Calculated properties

r2SCAN+rVV10 gives trigonal Pb2 Pt3 (0001) (P-3m1) a γ_surf of 0.53 J/m².

r2SCAN+rVV10 gives Cs3MgBrCl4 (I4/mcm) an E_form of -2.26 eV atom⁻¹.

optB86b-vdW predicts that zavaritskite (bismuth oxyfluoride) (P4/nmm) has an E_form of -1.95 eV atom⁻¹.

hybrid DFT (HSE06) predicts that four-coordinate vacancy with Sn and Nb neighbors in HfO2 (Δμ(O) = −1 eV) has a thermodynamic trap depth for the first electron of 2.96 eV, an optical detrapping energy of the first captured electron of 4.12 eV and a U parameter of the defect centre of -0.240 eV.